Computed values

crystal, symmetry, case, functional, remark, result
Tl2HgSiSe4, "I-42m, no. 121", +2.4% [110]/[001] shear strain, DFT (PBEsol), -, ΔE vs. the undeformed cell 0.396 meV per atom; shear stress 0.204 GPa
NBrCl, P-1, -, r2SCAN+D3(BJ), doubtful, electron effective mass m* 1.61 m_0
copper gallium diselenide (CuGaSe2), "P3m1, no. 156", in the CuInSe2 lattice, r2SCAN meta-GGA, -, electronic density of states near the Fermi level (within about 0.2 eV) 0.182 states/eV per atom
chromium gallium carbide (Cr2GaC), "R3m, no. 160", -, r2SCAN meta-GGA, -, electronic density of states near the Fermi level (within about 0.2 eV) 0.635 states/eV per atom; avg. Fermi velocity v_F 3.027 10⁵ m/s
WVSiN, Pmm2, -, PET-MAD-S 1.6 (machine-learned potential), -, ΔH_f -0.34 eV/atom
SrPd2In5, "Immm, no. 71", -, r2SCAN meta-GGA, without LO-TO splitting, highest optical phonon frequency at Γ 211 cm^-1
Y2CN2O2, "P-3m1, no. 164", +4.5% [11-20]/[1-100] shear strain, r2SCAN meta-GGA, -, average distance from each atom to its closest neighbor 1.790 Å; minimum first-shell distance around Y 2.212 Å; longest Y bond length in the first coordination shell 2.624 Å
Co3Pt6NiPd2, "P-1, no. 2", -, MACE-MPA-0 (machine-learned potential), -, cell volume per atom 14.4 Å³ per atom
Al6SbAs5, "Cm, no. 8", in the Ga6SbAs5 lattice, DFT (PBEsol), -, electronic density of states near the Fermi level (within about 0.4 eV) 0.072 states/eV per atom
PbZn3Te4, "P-43m, no. 215", -, mBEEF, -, ΔH_f -0.36 eV/atom
CaAlIn, "I4/mmm, no. 139", -, PET-OMat-S (machine-learned potential), -, ΔH_f -0.29 eV/atom
Hf3TiCN3, "Pm-3m, no. 221", -, r2SCAN meta-GGA, -, ΔH_f -1.79 eV/atom
Zr2NbCo2, "Immm, no. 71", +3.6% biaxial (001) strain at constant perpendicular cell length, rVV10, -, electronic density of states near the Fermi level (within about 0.2 eV) 0.969 states/eV per atom
BaAlSn, P-6m2, -, HSE06 hybrid DFT, -, electronic density of states near the Fermi level (within about 0.2 eV) 0.400 states/eV per atom; avg. Fermi velocity v_F 6.041 10⁵ m/s
Zr2CoAs4, P-4m2, -, PET-OMat-S (machine-learned potential), -, cell volume per atom 18.1 Å³ per atom
NbPd, "P4/nmm, no. 129", -, DFT-LDA, -, cell volume per atom 15.8 Å³ per atom